Crystal  Space group  Case  experiment  Functional  Remark  Result
Al3Ga2P3As2  Cm, no. 8  neutral Al-on-Ga antisite defect (AlGa) (next to 3 As and 1 P), supercell size: 30 atoms  -  PBEsol  -  mean outward shift of the defect site's first shell of neighbours 0.004 Å; largest shift of a host atom 0.011 Å
ordered Sb2Se1.5Te1.5 (010) surface  C2/m, no. 12  4.2-Å-thick slab  -  PET-OMAD-S+D3(BJ) (machine-learned potential)  -  surface energy 0.51 J/m²
IrNiSi2 (010) surface  Pmc21, no. 26  17.9-Å-thick slab  -  LDA  -  density of states within about 0.2 eV of the Fermi level 0.318 states/eV per atom
ordered InP0.5As0.5 (11-20) surface  P3m1, no. 156  10.7-Å-thick slab  -  HSE03  -  theoretical smallest direct gap 1.448 eV
HfTiS4  Cmmm  Zr substituting for Hf, 1 in 4  -  r²SCAN  -  lattice constant a 8.405 Å; lattice constant b 8.464 Å; lattice constant c 3.575 Å; mean distance from the doped site to its 6 nearest neighbours 2.541 Å; change in volume per atom 0.458 %
Ga2AlPSb2  P3m1, no. 156  -  -  PBEsol  -  density of states within about 0.4 eV of the Fermi level 0.060 states/eV per atom
Mg3Cd5Zn2S6Se4  P1, no. 1  -  -  PET-OMat-S (machine-learned potential)  -  shear modulus (Hill average) 19.24 GPa; Young's modulus (Hill average) 51.29 GPa; highest zone-centre vibration of the computed cell 330.0 cm⁻¹; energy of mixing from Cd4ZnS3Se2 and Mg4ZnS3Se2 in the Imm2 structure -1.956 meV/atom; Poisson's ratio (Hill average) 0.333; longitudinal speed of sound in a polycrystal 4.288 km/s
cubic tantalum monocarbide (001) surface  -  4.5-Å-thick slab  TaC (phase not stated): mean surface energy = 1.29 J/m² (1373 K)  LDA  -  surface energy 2.25 J/m²
LiNb2O5 (010) surface  Pmmn, no. 59  6.1-Å-thick slab  -  PBEsol  -  work function 3.10 eV
Ga3PAs2  Imm2  (010) surface, 17.8 Å film  -  HSE06@PBE  -  electron affinity 3.84 eV
Nb2W2SSe7  Pm, no. 6  -  -  PET-OMat-S (machine-learned potential)  doubtful: it includes the strain energy of another functional's geometry  formation energy -0.69 eV per atom
CoFe  -  (001)-cut slab, ≈8-Å-thick layer, film plane {110} in the underlying cubic frame, outermost Fe exchanged for Ru  -  r²SCAN  -  density of states within about 0.2 eV of the Fermi level 1.234 states/eV per atom; spin polarisation near the Fermi level -35.25 %; largest spin moment on one atom 2.037 μB
K2Ag8Te3Se3  Pmm2  Rb substituting for K (19-fold site), 1 in 4  -  PET-OMAD-S (machine-learned potential)  -  substitution energy -0.02 eV
rutile MgF2  P42/mnm  O substituting for F, 1 in 16  -  PBE0@PBE  -  theoretical gap between filled and empty levels 5.104 eV; net spin moment of the cell 1 μB; largest spin moment on one atom 0.513 μB
Sn2Si3C4Ge  P1, no. 1  -  -  PBE  -  mean electron effective mass 0.28 electron masses
TiMoGe2Si2 (110) surface  F222, no. 22  6.3-Å-thick slab  -  PBE  -  work function 4.25 eV
Sb4SeTe5  C2/m  (010) surface, 8.5 Å film  -  PBE+D3(BJ)  -  electron affinity 3.91 eV
Hf2ZrTiO8  Pm, no. 6  neutral missing O atom (VO) (next to 1 Hf, 3 O and 2 Ti), supercell size: 24 atoms, reference: pure elements  -  MACE-MPA-0+D3(BJ) (machine-learned potential)  -  formation energy 4.34 eV
RbPb2AsBr2  P-6m2, no. 187  -  -  r²SCAN+rVV10  without LO-TO splitting  highest zone-center phonon frequency 150 cm⁻¹
LaLuO2Cl2  Imma, no. 74  -  -  PBE  doubtful: the cell and its end members may not have kept one structure  energy of mixing from LaOCl and LuOCl in the P4/nmm structure 17.88 meV/atom
ordered Ge1.5Si1.5N4  Cc, no. 9  O substituting for N (ON) (site 5 of 8), 1 out of 16  -  SevenNet-0 (machine-learned potential)  -  substitution energy -1.59 eV
Mg2ZnO3  P21/m  -  -  HSE06@PBE  -  theoretical smallest direct gap 5.343 eV
CSi7 (11-20) surface  P3m1, no. 156  9.1-Å-thick slab  -  WC  -  ionization potential 4.83 eV
diruthenium phosphide (010) surface  Pnma, no. 62  3.8-Å-thick slab  -  PBEsol  -  theoretical band gap 0.00 eV